1. ordered Ba0.25Sr0.75TiO3 (100) (space group I4mm), terminated by a half layer of Ti4O8, with BaSr3O4 beneath, from the bulk band edges: r²SCAN ionization potential 5.9 eV
2. SrGeS3 (space group C2/m), (100) surface, ending in Sr over 2 S, from the bulk band edges: HSE ionization potential 6.9 eV
3. lanthanum copper oxide La2Cu2O5 (space group Pbam), (110)-oriented surface, terminated by a half layer of O, with La beneath, from the bulk band edges: r²SCAN ionization potential 3.9 eV
4. double perovskite Sr2CdWO6 (001) (space group P2_1/c), terminated by a half layer of Sr, with O beneath, from the bulk band edges: r²SCAN ionization potential 4.2 eV
5. lanthanum iridium silicide LaIr3Si7 (space group R-3c), (11-23)-oriented surface, La-terminated, with Si beneath, from the bulk band edges: r²SCAN ionization potential 3.1 eV
6. CaCr(PO4)2 (space group C2/m), (100) surface, ending in O over O, from the bulk band edges: r²SCAN ionization potential 7.8 eV
7. Mn2Fe(CN)6 (10-11) (space group P-31m), terminated by a half layer of N, with C, a half layer of N and MnC beneath, from the bulk band edges: HSE ionization potential 9.5 eV
8. baddeleyite-type ScOF (11-1), F-terminated, with O beneath, from the bulk band edges: r²SCAN ionization potential 7.2 eV
9. Ba2Sb2O2Se3 (31-1) (space group C2/m), O-terminated, with Se beneath, from the bulk band edges: r2SCAN+rVV10 ionization potential 4.0 eV
10. Al2Ge2O7 (11-1) (space group C2/c), terminated by 2 O, with AlO beneath, from the bulk band edges: r²SCAN ionization potential 8.1 eV
11. C2H4O6P2Sn2 (010) (space group P2_1/c), O-terminated, with O and Sn beneath, from the bulk band edges: HSE ionization potential 5.9 eV
12. barium calcium telluride Ba2CaTe3 (space group P-3m1), (10-11)-oriented surface, terminated by a half layer of Te, with Ba, Te and Ca beneath, from the bulk band edges: r2SCAN+rVV10 ionization potential 4.8 eV
13. Ca2AlSbO6 (001) (space group P2_1/c), terminated by 2 O, with AlSb beneath, from the bulk band edges: r²SCAN ionization potential 6.7 eV
14. YCrWO6 (space group Pna21), (001) surface, ending in half a plane of YO2 over O, from the bulk band edges: r2SCAN+U ionization potential 5.7 eV
15. NaMn(CN)3 (01-12) (space group R-3), N-terminated, with NaC beneath, from the bulk band edges: r²SCAN ionization potential 5.5 eV
16. ordered Ba0.5Sr0.5O2 (100) (space group C2/m), terminated by 2 O, with BaSr beneath, from the bulk band edges: HSE ionization potential 5.7 eV